DFT results

[rVV10] GeSc2Te4 [R3m]: density of states within about 0.2 eV of the Fermi level = 0.219 states/eV per atom
[SG4] HfPS [P4/nmm]: density of states within about 0.2 eV of the Fermi level = 0.285 states/eV per atom, shear modulus (Hill average) = 63.92 GPa, Young's modulus (Hill average) = 166.6 GPa, elastic constant C11 = 197.6 GPa, elastic constant C12 = 114.7 GPa, elastic constant C13 = 107.3 GPa
[GGA-PBEsol] Nb₂CoSi₂ [Immm]: density of states within about 0.2 eV of the Fermi level = 0.627 states/eV per atom, shear modulus (Hill average) = 137.1 GPa, Young's modulus (Hill average) = 341.0 GPa, Drude plasma energy (mean over directions) = 3.565 eV, resistivity times mean free path, ρλ (mean over directions) = 13.49 10⁻¹⁶ Ω m², Poisson's ratio (Hill average) = 0.244
[WC] Ru₅Ge [P3̄m1]: density of states within about 0.2 eV of the Fermi level = 1.183 states/eV per atom
[MGGAC] BaHgAsH [P4/nmm], under biaxial strain of -1% in the (001) plane: density of states within about 0.2 eV of the Fermi level = 0.046 states/eV per atom
[GGA-PBEsol] PtCo₂Cu₃ [P6̄m2]: density of states within about 0.2 eV of the Fermi level = 0.867 states/eV per atom, spin polarisation near the Fermi level = -60.80 %, shear modulus (Hill average) = 78.55 GPa, Young's modulus (Hill average) = 208.8 GPa, elastic constant C11 = 363.4 GPa, elastic constant C12 = 174.5 GPa
[rev-vdW-DF2] HfNbMo6 [P4/mmm]: density of states within about 0.2 eV of the Fermi level = 0.612 states/eV per atom
[SCAN] W6IrNi [Pm-3], on the lattice of Nb6IrNi: density of states within about 0.2 eV of the Fermi level = 1.171 states/eV per atom
[DFT-LDA] Co₃Si [Fm3̄m]: density of states within about 0.2 eV of the Fermi level = 1.835 states/eV per atom, mean Fermi velocity = 1.666 10⁵ m/s, spin polarisation near the Fermi level = -73.76 %, largest spin moment on one atom = 1.365 μB
[AM05] CaHfCu₂ [P4/mmm]: density of states within about 0.2 eV of the Fermi level = 0.799 states/eV per atom, mean Fermi velocity = 3.166 10⁵ m/s
[WC] HfTiNbZn [P4mm]: density of states within about 0.2 eV of the Fermi level = 1.131 states/eV per atom, mean Fermi velocity = 3.205 10⁵ m/s
[WC] Ta3In [P4/mmm]: density of states within about 0.2 eV of the Fermi level = 0.566 states/eV per atom, mean Fermi velocity = 3.571 10⁵ m/s
[HSE] YNi2B2C [I4/mmm], +2.4% biaxial strain in the (100) plane: density of states within about 0.2 eV of the Fermi level = 0.424 states/eV per atom
[SCAN+rVV10] Fe₇Al₂ [P3̄m1]: density of states within about 0.2 eV of the Fermi level = 0.512 states/eV per atom, spin polarisation near the Fermi level = -36.51 %, largest spin moment on one atom = 2.544 μB
[GGA-PBEsol] W4Nb3Mo [Cm], +1.5% biaxial strain in the (001) plane, other dimensions held: density of states within about 0.2 eV of the Fermi level = 0.489 states/eV per atom, energy relative to the unstrained cell = 13.11 meV/atom, mean in-plane stress, positive in tension = 8.345 GPa
[r²SCAN] Ba₂CuO₃ [Immm], under biaxial strain of -0.75% in the (001) plane: density of states within about 0.2 eV of the Fermi level = 0.115 states/eV per atom, energy relative to the unstrained cell = 0.937 meV/atom, mean in-plane stress, positive in tension = -1.203 GPa